Calculated properties

InGaZnO4 in the amorphous phase, O atom (bonded to 1 In and 2 Ga; 2.91 Å from the defect) at an O vacancy (charge 0; the missing O was bonded to 2 In and 1 Ga; nearest metals Ga at 1.7 Å, In at 1.9 Å, In at 2.7 Å, In at 3.5 Å and In at 3.6 Å); LAK on r²SCAN geometries (remark: such values missed their lab check; a learned potential made the glass); ¹⁷O quadrupolar coupling constant C_Q: 4.27 MHz